Simulation summary

gallium zinc oxide (amorphous, 1 Ga per 2 Zn), Zn atom (neighbours O at 1.96, 1.96, 2.06 and 2.07 Å; nearest metal Zn at 2.88 Å; 4.1 Å from the defect) at an O vacancy (charge +1; the missing O was bonded to 1 Ga and 3 Zn; nearest metals Ga at 1.9 Å, Zn at 2.2 Å, Zn at 2.3 Å, Zn at 2.5 Å and Zn at 3.5 Å) | LAK on r2SCAN geometries (remark: not checked against measurements; a learned potential made the glass; it may ionize in a larger cell; the isotropic part lacks core polarization; this form is never the stable one in HSE06) | a_iso(⁶⁷Zn) 12.9 MHz | principal ⁶⁷Zn hyperfine coupling constant of smallest magnitude 12.4 MHz | intermediate-magnitude ⁶⁷Zn A-tensor principal component 12.6 MHz | ⁶⁷Zn HFC tensor principal value of greatest magnitude 13.7 MHz
amorphous InGaZnO_x (In/Ga/Zn molar ratio 2/1/2), Zn atom (neighbours O at 1.93, 1.98 and 1.98 Å; nearest metal Ga at 2.85 Å; 1.85 Å from the defect) with the most spin in its sphere at an O vacancy (charge +1; the missing O was bonded to 1 In, 1 Ga and 1 Zn; nearest metals Zn at 1.8 Å, In at 1.9 Å, Ga at 2.4 Å, Zn at 3.0 Å and In at 3.3 Å) | r2SCAN (remark: not checked against measurements; a learned potential made the glass; the isotropic part lacks core polarization; this form is never the stable one in HSE06) | a_iso(⁶⁷Zn) 280 MHz | principal ⁶⁷Zn hyperfine coupling constant of smallest magnitude 269 MHz | intermediate-magnitude ⁶⁷Zn A-tensor principal component 272 MHz | ⁶⁷Zn HFC tensor principal value of greatest magnitude 298 MHz